crystal, symmetry, system, functional, remark, E_surf [J m-2], experimental value
9R-ZnS(11-20) surface, -, t_film = 7.7 Å, DFT (LDA), -, 0.62, -
monoclinic ZrO2(001) surface, -, t_film = 10.4 Å, DFT-PBE, doubtful: it includes the strain energy of another functional's geometry, 1.21, "ZrO2 (monoclinic, P21/c): mean surface energy = 1.9 J/m² (surface enthalpy, derived from experimental data)"
rhombohedral Zn2SSe(11-20) surface, R3m, t_film = 7.9 Å, revPBE+D3(BJ), doubtful: it includes the strain energy of another functional's geometry, 0.66, -
rhombohedral MgInAlO4(11-20) surface, R3m, t_film = 8.3 Å, DFT-PBE, -, 1.13, -
tetragonal Sc3InAlN5(110) surface, I4mm, t_film = 6.7 Å, DFT (LDA), doubtful: it includes the strain energy of another functional's geometry, 1.26, -
orthorhombic Si2N2O(010) surface, Cmc21, t_film = 8.3 Å, DFT (r2SCAN), -, 2.29, -
orthorhombic FeNiGe2(010) surface, Pmn21, t_film = 16.4 Å, PET-OMat-S (machine-learned potential), -, 1.82, -
monoclinic TiIrO4(010) surface, P21/c, t_film = 4.8 Å, MACE-MPA-0 (machine-learned potential), -, 1.10, -
galena (PbS), Fm-3m, "(110) surface plane, t_film = 8.3 Å", PET-OMAD-S (machine-learned potential), -, 0.35, -
tetragonal LiGaS2(110) surface, I-42d, t_film = 4.0 Å, SevenNet-0 (machine-learned potential), -, 0.31, -
cubic HfSiO4(110) surface, F-43m, t_film = 5.9 Å, DFT (LDA), doubtful: it includes the strain energy of another functional's geometry, 0.57, -
orthorhombic Sc2AlN3(010) surface, Immm, t_film = 4.5 Å, DFT (LDA), doubtful: it includes the strain energy of another functional's geometry, 1.34, -
NiAgCu4, Cm, "(010) surface, 7.4 Å film", EAM (force field), -, 1.46, -
trigonal Al2InN3(10-10) surface, P-3m1, t_film = 13.1 Å, PET-OMat-S (machine-learned potential), -, 2.59, -
C54-TiSi2(100) surface, -, t_film = 3.6 Å, DFT-PBEsol, -, 2.20, -
rutile VO2(100) surface, -, t_film = 4.5 Å, DFT-PBEsol, -, 0.82, -